When C₅H₁₃Cl₃N₂Mn in P2₁, no. 4 is calculated with rVV10, the net magnetic moment is 0.2 μB/atom.
When Ta2W9Mo in P-3m1 (+0.8% biaxial strain in the (11-20) plane) is calculated with EAM (force field), the energy relative to the unstrained cell is 3.135 meV/atom and the mean in-plane stress, positive in tension is 3.837 GPa.
We ran rSCAN on Ba₂TiOS₃ in Immm, no. 71 (remark: doubtful: it includes the strain energy of another functional's geometry) and found that its formation energy is -2.4 eV/atom.
When Ru₅NiSi₆ in C2/m, no. 12 (under uniaxial strain of +2% in the [010] direction) is calculated with SevenNet-l3i5 (machine-learned potential), the energy relative to the unstrained cell is 2.991 meV/atom and the uniaxial stress, positive in tension is 3.785 GPa.
When GaSb₃S₃Te₃ in Pm, no. 6 (under uniaxial strain of -1% in the [010] direction) is calculated with MS-B86bl, the reflectance at 589 nm is 54.82 %, the refractive index at 589 nm is 4.548, the extinction coefficient at 589 nm is 3.080, the refractive index at 193 nm is 1.243 and the extinction coefficient at 193 nm is 1.757.
We ran MACE-MPA-0 (machine-learned potential) on LiAgWO₄ in I4̄, no. 82 and found that its shear modulus (Hill average) is 11.70 GPa, its Young's modulus (Hill average) is 31.46 GPa, its elastic constant C11 is 42.72 GPa, its elastic constant C12 is 21.99 GPa, its elastic constant C13 is 32.10 GPa and its elastic constant C33 is 56.63 GPa.
We ran GFN1-xTB (tight binding) on an isolated sheet of ordered W₀.₅Mo₀.₅S₁.₅Se₀.₅ and found that its mean electron effective mass is 0.51 m_e.
We ran HISS on Pt2NiZn in I4/mmm (spins ferromagnetic) and found that its calculated band gap is 0.0 eV.
We ran r2SCAN+rVV10 on V₃MoN₂ in P3m1, no. 156 and found that its formation energy is -0.9 eV/atom.
We ran DFT (PBEsol) on CoGaO₃ in P6₃/mmc, no. 194 and found that its median energy of the optical transitions is 3.310 eV.
We ran rev-vdW-DF2 on TaNbWS6 in Cm (remark: doubtful) and found that its density of states within about 0.2 eV of the Fermi level is 0.338 states/eV per atom.
We ran r2SCAN meta-GGA on Ta₃Rh₅ in Cmmm, no. 65 (ε_biax = +2.4% in the (010) plane, all other strains zero) (remark: doubtful) and found that its energy relative to the unstrained cell is 30.08 meV/atom.
We ran DFT-LDA on TiPtTe₄ in P2/m, no. 10 (P = 2 GPa) and found that its density of states within about 0.2 eV of the Fermi level is 0.645 states/eV per atom.
When Hf₄NbCN₄ in R3m, no. 160 is calculated with DFT (PBEsol), the density of states within about 0.2 eV of the Fermi level is 0.302 states/eV per atom.
When Fe₄Co₃Mn in Pmmm, no. 47 is calculated with PET-OMat-S (machine-learned potential), the volume is 11 Å³/atom.
When NaAg₃HfTe₄ in P4̄3m, no. 215 (uniaxially strained by +2.4% along [001], zero transverse strain) is calculated with DFT-LDA, the mean electron effective mass is 0.37 m_e.